Simulation summary

r2SCAN gives Pb substituting for In (site 4 of 4) in In4GaP5 [Cm] (1 in 12) (remark: doubtful) a net spin magnetization integrated over the cell of 0.377 Bohr magnetons and a maximum local spin moment of 0.056 Bohr magnetons.

AM05 predicts that a neutral vacancy on the Pb sublattice (VPb) in B1 PbSe (32-atom cell) (remark: doubtful) has a net spin magnetization integrated over the cell of 0.479 Bohr magnetons and a maximum local spin moment of 0.021 Bohr magnetons.

PBEsol+D3(BJ) predicts that a Ge-on-Ga substitution (GeGa) in a sheet of GaSe (1 in 18) (remark: doubtful) has a net spin magnetization integrated over the cell of 0.499 Bohr magnetons and a maximum local spin moment of 0.075 Bohr magnetons.

PBEsol gives a neutral vacancy on the Li sublattice (VLi) (site 2 of 2) in Li2NbO6Ta [R3] (40-atom cell) a net spin magnetization integrated over the cell of 0.999 Bohr magnetons and a maximum local spin moment of 0.110 Bohr magnetons.

PBEsol predicts that a neutral vacancy on the S sublattice (VS) in RbS2Y [R-3m] (28-atom cell) (remark: doubtful) has a net spin magnetization integrated over the cell of 0.353 Bohr magnetons and a maximum local spin moment of 0.035 Bohr magnetons.

LDA gives As substituting for S in rock-salt MgS [Fm-3m] (12.5% As) (remark: doubtful) a net spin magnetization integrated over the cell of 0.374 Bohr magnetons and a maximum local spin moment of 0.145 Bohr magnetons.

LDA predicts that a neutral vacancy on the Ca sublattice (VCa) in CaGeSr [Pnma] (24-atom cell) (remark: doubtful) has a net spin magnetization integrated over the cell of 0.339 Bohr magnetons and a maximum local spin moment of 0.030 Bohr magnetons.

PBEsol gives Bi substituting for Zr (site 2 of 2) in Zr3SiO8 [Cmmm] (1 in 6) (remark: doubtful) a net spin magnetization integrated over the cell of 0.333 Bohr magnetons and a maximum local spin moment of 0.063 Bohr magnetons.